DFT results

Within r²SCAN, Pt2CuAl6 in Immm is found to have a lattice constant a of 4.140 Å, a lattice constant b of 5.850 Å and a lattice constant c of 12.43 Å.

A Bi substitutional on Pb in strontium lead tin oxide (Sr₂PbSnO₆) in #14 (1 in every 4 substituted) was studied in r²SCAN, where its lattice constant a equals 5.815 Å, its lattice constant b equals 5.889 Å, its lattice constant c equals 10.09 Å, its mean distance from the doped site to its 6 nearest neighbours equals 2.177 Å and its change in volume per atom equals 0.858 %.

S substituting for O (1-fold site) in Ag3AsO4 in R3c (1 in 16) was studied in r²SCAN, where its lattice constant a equals 8.711 Å, its lattice constant c equals 10.91 Å, its mean distance from the doped site to its nearest neighbour equals 2.224 Å and its change in volume per atom equals 3.249 %.

A Se substitutional on B in niobium boride (Nb₃B₂) in #127 (1 in every 12 substituted) was studied in r²SCAN, where its lattice constant a equals 6.259 Å, its lattice constant c equals 3.330 Å, its mean distance from the doped site to its nearest neighbour equals 2.222 Å and its change in volume per atom equals 2.752 %.

Within r²SCAN, a F substitutional on N in barium ruthenium zinc nitride (Ba₂RuZnN) in #123 (1 in every 6 substituted) is found to have a lattice constant a of 5.730 Å, a lattice constant c of 3.873 Å, a mean distance from the doped site to its 2 nearest neighbours of 2.215 Å and a change in volume per atom of 1.073 %.

Within r²SCAN, Ag4GeSb3Te8 in R-3m is found to have a lattice constant a of 8.562 Å and a lattice constant c of 20.85 Å.

Within r²SCAN, a P substitutional on Sb in In₃AlAs₃Sb in #25 (1 in every 4 substituted) is found to have a lattice constant a of 4.298 Å, a lattice constant b of 8.564 Å, a lattice constant c of 6.082 Å, a mean distance from the doped site to its 4 nearest neighbours of 2.507 Å and a change in volume per atom of -2.146 %.

ordered CdS₀.₅Se₀.₅ in #2 was studied in GGA-PBEsol, where its lattice constant a equals 3.895 Å, its lattice constant b equals 7.793 Å and its lattice constant c equals 8.729 Å.

Cd substituting for In in InCu3O2 in Ibam (16.7% Cd) was studied in r²SCAN, where its lattice constant a equals 7.074 Å, its lattice constant b equals 8.651 Å, its lattice constant c equals 5.894 Å, its mean distance from the doped site to its 2 nearest neighbours equals 2.400 Å and its change in volume per atom equals -0.273 %.

indium gallium aluminum arsenide (In₂GaAlAs₄) in #156 was studied in r²SCAN, where its lattice constant a equals 4.153 Å and its lattice constant c equals 13.71 Å.

Within r²SCAN, a Nb substitutional on Ta in tantalum molybdenum nitride (TaMoN) in #129 (1 in every 8 substituted) is found to have a lattice constant a of 3.078 Å, a lattice constant c of 7.814 Å, a mean distance from the doped site to its 5 nearest neighbours of 2.231 Å and a change in volume per atom of 0.075 %.

A Ta substitutional on Ti (site 1 of 3) in Ti₅C₃Si₂ MAX phase (1 in every 20 substituted) was studied in r²SCAN, where its lattice constant a equals 3.069 Å, its lattice constant c equals 45.74 Å, its mean distance from the doped site to its 6 nearest neighbours equals 2.203 Å and its change in volume per atom equals 0.380 %.